Simulation summary

r²SCAN gives In3GaAlAsSb4 in Pm an energy of mixing from In4AlAsSb4 and Ga4AlAsSb4 in the R3m structure of 15.62 meV/atom.